DFT results

* adsorbate-free Mo(110), C atom (in C12H11Mo; bonded to H, 2 C and Mo; one of 6 alike) of reacted Mo(C6H6)2 (split into C12H11Mo (on Mo) and H (on Mo)), adsorbate coverage of 0.89 per nm²: r2SCAN on r2SCAN+rVV10 geometries (remark: other products may be lower) Bader charge of C (ground state) -0.18 e, Bader charge of C (with the core hole, counting its charge) -1.27 e, adsorbate's gain of Bader electrons with the core hole (which overstates the charge transfer) 0.84, range of the initial-state C 1s shifts over the like atoms (highest less lowest) 0.52 eV
* clean (100)-oriented TiN surface, tricarbonyl(trimethylenemethane)ruthenium adsorbed on a full inhibitor layer of butanethiol (bound by BuSH → C4H9S* + ½ H2; 5.6 per nm²), 1.78 nm² periodic slab model: r2SCAN+rVV10 (remark: not checked against measurements; its electronic state is in doubt; the reference layer relaxed to a lower form) molecular adsorption energy (negative if bound) -0.30 eV
* gas-phase reaction Fe(hfac)2 → Fe(hfac) + hfac, hfac: hexafluoroacetylacetonato: ωB97M(2)//PBE0-D3(BJ) (remark: not checked against measurements; a ground state's spin is unsure) bond dissociation enthalpy at 298 K 500.5 kJ/mol
* C at the coincidence interface of Mo(001) with TiN(001), one solute atom per 0.79 nm², matched at 8:9 surface cells, rotated by 45°, TiN strained by -0.7% and -0.7%: DFT (r2SCAN) (remark: not checked against measurements; an idealized interface, with no sites tried inside the TiN) free-surface segregation energy from an interstitial site in bulk Mo (negative if bound) (solute on the Mo fracture surface) -2.78 eV
* oxygen interstitial (O_i) in a-In-Ga-Zn-O with In:Ga:Zn = 1:4:1, charge -1, with O bonded to In at 2.17 Å, In at 2.28 Å: DFT (r2SCAN) (remark: a learned potential made the glass) Bader charge of that O -0.86 e
* methylated amorphous SiO2 as a model for SiOCH, with 2.8 Si–CH3 nm⁻² and 1.4 OH nm⁻², reaction O-H* + HfCp2Me2 → O-Hf(C5H5)2Me* + CH4 (HfCp2Me2 = bis(cyclopentadienyl)dimethylhafnium), surface cell area 1.45 nm², p = 10 Pa: transition-state theory on HSE06-D3(BJ)//r2SCAN+rVV10 (remark: r2SCAN+rVV10 missed its lab check on sticking probabilities; one patch of a glass that a learned potential made; the slab may have a lower form) Arrhenius activation energy of the reaction from the adsorbed state (250 °C) 0.40 eV, log10 of the rate constant of the reaction from the adsorbed state in s⁻¹ (250 °C) 7.2, log10 of the reverse rate constant in s⁻¹ (250 °C) -14.1, log10 of the reaction probability per collision (250 °C) -3.4
* 4H-carborundum in P63mc, no. 186, Ir incorporated on the Si sublattice (IrSi), at the h site of Si, total magnetic moment 1 μ_B for q = 0 and 2 μ_B for q = -1: DFT (r2SCAN) (remark: such barriers missed their lab check, and real ones can be far lower) Marcus capture barrier (electron capture at charge 0) 0.12 eV
* amorphous In-Ga-Zn oxide (In:Ga:Zn = 10:1:1), In atom (bonded to 5 O; 2.98 Å from the defect) at an O vacancy (charge 0; the missing O was bonded to 3 In; nearest metals In at 1.5 Å, In at 1.9 Å, In at 2.6 Å, In at 3.0 Å and In at 3.5 Å): DFT (r2SCAN) (remark: such values missed their lab check, which had only other elements; a learned potential made the glass) quadrupole coupling C_Q of ¹¹⁵In 232 MHz, field-gradient asymmetry η 0.32
* p(2×2) asymmetric-dimer reconstruction of clean Ge(100), O atom (bonded to 2 Ge of the surface) of reacted N2O (split into N2 (with no bond to the surface) and O (on Ge)), adsorbate coverage of 0.78 per nm²: r2SCAN ΔSCF on r2SCAN+rVV10 geometries (remark: not checked against measurements; other products may be lower) core-level O 1s binding-energy shift (relative to O bonded to N in gaseous N2O) -7.05 eV, initial-state part of the O 1s shift (relative to O bonded to N in gaseous N2O) -2.61 eV, final-state (screening) part of the O 1s shift (relative to O bonded to N in gaseous N2O) -4.44 eV
* moly disilicide (MoSi2) in I4/mmm, no. 139, shear displacement of 1/2[1-11] across the (110) slip plane, cut between adjacent atomic planes with a spacing of 2.26 Å: RPBE on r2SCAN geometries (remark: not checked against measurements) unstable stacking fault energy (also relaxed sideways) 1947 mJ/m²
* hydrogen-passivated silicon (110) surface outside the reaction site, reaction SiCl4(g) → SiCl3* + Cl* (dissociative adsorption) at two bonded surface atoms (bare Si and bare Si), 1.25 nm² simulation cell: transition-state theory on HSE06-D3(BJ)//r2SCAN+rVV10 with a ωB97M-V cluster correction (remark: r2SCAN+rVV10 missed its lab check on barriers) log10 of the rate of crossing the barrier in s⁻¹ (from the gas at 1 Torr, per free site, 400 °C) 1.1, log10 of the rate of crossing the barrier in s⁻¹ (from the gas at 1 Torr, per free site, 600 °C) 1.2, log10 of the rate of crossing the barrier in s⁻¹ (from the gas at 1 Torr, per free site, 800 °C) 1.3, log10 of the rate of crossing the barrier in s⁻¹ (from the gas at 1 Torr, per free site, 1000 °C) 1.4, log10 of the rate constant of crossing the barrier in s⁻¹ (from the adsorbed state, 400 °C) 8.7, log10 of the rate constant of crossing the barrier in s⁻¹ (from the adsorbed state, 600 °C) 9.4
* cubic diamond (carbon), Ge at a substitutional site (GeC), most favourable atomic arrangement for each defect charge: DFT (r2SCAN) isotropic principal value of the elastic dipole (positive if it expands the crystal) (charge 0) 31.1 eV